crystal	space group	case	functional	remark	result
PbMg2Se2Te	#156	-	HSE06	-	calculated min. direct gap 1.983 eV
Ga5AlP4Sb2	#25	-	evGW0@r²SCAN	-	calculated min. direct gap 1.158 eV
Pb3Si3N8	P-6	on the lattice of Ge3Si3N8	HSE06	-	calculated min. direct gap 1.569 eV
AuVF6	#148	+1% axial strain in the [0001] direction	MVS	-	calculated min. direct gap 1.052 eV
C6H12Se2	P-1	at 1.5 GPa	M08-HX	-	calculated min. direct gap 5.241 eV
α-niobium(IV) oxide	#88	biaxial ε_∥ = -1%, (001) plane	HSE06	-	calculated min. direct gap 1.606 eV; strain energy E_s 2.972 meV atom⁻¹; average of the two in-plane principal stresses (tension taken as positive) -4.008 GPa
Zr4Au4AlGa3	#215	-	r²SCANh	-	calculated min. direct gap 1.211 eV; median energy of optical excitations 3.171 eV
ScIn2YN4	#25	keeping the ScGa2YN4 lattice	HSE06	-	calculated min. direct gap 3.190 eV
C5FeSe5	#15	biaxial ε_∥ = +1%, (100) plane	HSE06	-	calculated min. direct gap 2.396 eV; directional harmonic mean hole mass ⟨1/m_h*⟩⁻¹ 1.091 m_e
FrKAlAgCl6	F-43m	-	HSE06	-	calculated min. direct gap 3.822 eV; median energy of optical excitations 11.05 eV
BaCu2TiS4	#23	pressurized to 1.5 GPa	HSE06	-	calculated min. direct gap 1.581 eV; directional harmonic mean hole mass ⟨1/m_h*⟩⁻¹ 0.474 m_e
Cs4In4As3P	#1	-	HSE06	-	calculated min. direct gap 1.391 eV
In3AlP2Sb2	#156	biaxially strained by +1% in the (10-10) plane, cell otherwise fixed	B3PW91	doubtful	calculated min. direct gap 0.551 eV
Cu2InAlS2TeSe	#1	-	HSE06	-	calculated min. direct gap 1.654 eV
Ba2AlGaSn2H2	#156	-	PBE0	-	calculated min. direct gap 1.675 eV
C20H8N2S4	P21	at 4.5 GPa	HSE06+D3(BJ)	-	calculated min. direct gap 2.260 eV; directional harmonic mean hole mass ⟨1/m_h*⟩⁻¹ 1.291 m_e